Calculated properties

Crystal; Space group; System; Method; Remark; Result
monoclinic Ga2O3; -; Ti_i; r2SCAN with HSE06 band edges + a hydrogenic model with r2SCAN's band mass; "a lower state may be missing; less sure for a partly filled d or f shell; the host's gap may be too narrow"; "E(2+/+) - E_VBM 4.08 eV; E_CBM - E(2+/+) 0.12 eV; E(+/0) - E_VBM 4.17 eV; donor ionization energy (+/0) 0.03 eV"
gas-phase ion-pair formation e⁻ + CrO2H(OiPr) → CrO2(OiPr)⁺ (rearranged) + H⁻ + e⁻; -; -; PBE0-D3(BJ)//ωB97X-D3(BJ); not checked against measurements; 0 K thermochemical threshold energy 9.81 eV
WSi2 (C11b), (114)[1-10] symmetric tilt GB, P on Si site; -; areal solute density 1/0.82 nm⁻²; RPBE; not checked against measurements; Rice-Wang change in work of separation per solute atom, solute at its most stable site on either fracture surface (negative if embrittling) -0.81 eV
the reaction CH3OH* → CH3O* + H* on N-terminated ε-TaN(10-11); -; -; r2SCAN+rVV10//rev-vdW-DF2; not checked against measurements; ΔEr (each adsorbed species calculated separately) -1.89 eV
F-atom loss on electron ionization of gaseous SeF3 (products: SeF2⁺ + F + 2 e⁻); -; -; r2SCAN-D4//ωB97X-D3(BJ); not checked against measurements; 0 K thermochemical threshold energy 12.69 eV
hydrogen-terminated Al0.25Ga0.75N(0001) surface; -; reaction H* + H* → H2(g) (recombinative desorption) at two neighbouring top atoms (Ga-H and Ga-H), 3/4 ML H, 1.04 nm² supercell; RPBE//r2SCAN+rVV10; "r2SCAN+rVV10 missed its lab check on barriers; one random arrangement of the alloy"; "reaction barrier 2.32 eV; reverse reaction barrier relative to the adsorbed product state 0.31 eV"
TaSi2; No. 180; interstitial F (F_i) diffusion, approximately isotropic, value for the fastest direction, F2 gas at 1 bar, hypothetical dilute solid solution with no compound phases; PBEsol + harmonic transition-state theory on rescaled r2SCAN geometries and vibrations; not checked against measurements; "log10 permeability in atoms/(m·s) at 100 °C -3.3; log10 permeability in atoms/(m·s) at 400 °C 6.1; log10 permeability in atoms/(m·s) at 800 °C 10.6"
V_O–La complex (2 La in place of 2 Hf adjacent to the vacancy) near the HfO2/In3GaZn2O8 interface (both amorphous); -; at a depth of 0.1 Å in amorphous HfO2 from interface 1; hybrid DFT (HSE06); one site in one model; net spin polarization N↑ − N↓ in charge state +2 0.00 Bohr magnetons
bare silicon (001) surface with a 2×1 reconstruction; -; "band of the Si-Si stretch of Si bonded to two Cl and two Si (mixed with the symmetric Si-Cl stretch of Cl bonded to Si; the higher in wavenumber of 2 such; one mode per cell) at the reacting site after the step SiCl2(g) → SiCl2* (at the two atoms of one dimer (bare Si and bare Si)), in-plane cell area of 2.4 nm²"; r2SCAN+rVV10; the product may have lower forms; "mean bond distance of the stretching bonds 2.315 Å; Cartesian interatomic force constant along the bond 8.8 eV/Å²; assigned motion's contribution to the vibrational band 49 %"
gas-phase ion-pair formation e⁻ + Ta(CH2Ph)Cl4 → TaCl4⁻ + CH2Ph⁺ + e⁻; -; -; B2GP-PLYP-D3(BJ)//ωB97X-D3(BJ); "not checked against measurements; a ground state's spin is unsure"; 0 K thermochemical threshold energy 7.66 eV
amorphous InGaZnO4 quenched at 3 K/ps; -; "Ga atom (bonded to 4 O; 3.21 Å from the defect) at interstitial H (charge -1; as H on metal; nearest metals Ga at 1.7 Å, Zn at 1.9 Å, Ga at 2.4 Å, Ga at 2.6 Å and Ga at 3.2 Å)"; DFT (r2SCAN); "not checked against measurements; a learned potential made the glass; usually not the lowest form at this charge; without the cell's charged background, about 0.2 eV higher per unit of positive charge; with the core hole its sign may differ"; "initial-state contribution to the Ga 1s binding energy shift from the average over Ga atoms in the defect-free film -0.07 eV; ΔEB(Ga 1s, initial state) with respect to the same site in the defect-free cell -0.03 eV"
β-Ga2O3 (space group C2/m) doped with 3.2×10²¹ cm⁻³ Tl (8.33% substitution on the Ga sublattice); -; r2SCAN cell dimensions of the dopant-free crystal, periodic neutral dopants on 6-coordinate sites with O ligands, local point group m, spin-orbit effects excluded; LAK on r2SCAN geometries; not checked against measurements; scattering potential of the dopant for conduction electrons (product of cell volume and r.m.s. matrix element, wave vector change 0.87 Å⁻¹, 1.74 eV from the band edge) 130 eV Å³
Y–Pb pair (neutral atoms, isolated); -; lowest-energy spin-unrestricted solution found; scalar-relativistic r2SCAN; -; "total spin squared ⟨S²⟩ at an interatomic distance of 0.8 Å 0.75; total spin squared ⟨S²⟩ at an interatomic distance of 0.9 Å 0.75; total spin squared ⟨S²⟩ at an interatomic distance of 1 Å 0.75; total spin squared ⟨S²⟩ at an interatomic distance of 1.1 Å 0.75; total spin squared ⟨S²⟩ at an interatomic distance of 1.2 Å 0.75; total spin squared ⟨S²⟩ at an interatomic distance of 1.3 Å 0.75"
Sn-doped t-Hf0.5Zr0.5O2 (P42/nmc, 37.5% Sn on cation sites); -; stress-free, Sn12Hf10Zr10O64 SQS supercell, one configuration; r2SCAN+rVV10; the tetragonal cell is distorted, and is tetragonal only on average; calculated density 7.789 g/cm³
amorphous mixed oxide of indium, gallium and zinc in the atomic proportions 1:1:2; -; "In atom (neighbours O at 2.03, 2.11, 2.18, 2.22 and 2.31 Å; nearest metal In at 3.00 Å; 2.0 Å from the defect) at an O vacancy (charge +2; the missing O was bonded to 2 In and 2 Zn; nearest metals In at 2.0 Å, Zn at 2.4 Å, In at 2.5 Å, Zn at 3.2 Å and Zn at 3.3 Å)"; HSE06 ΔSCF on r2SCAN geometries; "not checked against measurements; a learned potential made the glass; includes a lasting rearrangement of the glass; without the cell's charged background, about 0.2 eV higher per unit of positive charge"; In 3d BE shift vs. mean In BE of the defect-free film 0.46 eV
surface reaction CH3CHNCH3* → CH3CNCH3* + H* on the Si-terminated IrSi(011) surface (axes b < a < c); -; -; rev-vdW-DF2; this method missed its lab check; "barrier height from the adsorbed reactant to the transition state 0.37 eV; transition-state level on the energy profile, with the gas-phase reactant as zero -1.33 eV"